Formula & System & Theory & Remark & Mean H2O–cation bond distance for surface H2O with 1 cation neighbour [Å] & Average Bader charge on surface H2O species coordinated to 1 metal atom [e] \\
\hline
a free-standing (001) film of 6 cation layers cut from monoclinic (P21/c) ZrO2 & with 3 H2O taken up on each face per 27 Å² cell & r2SCAN+rVV10 & not checked against measurements & 2.44 & -0.03 \\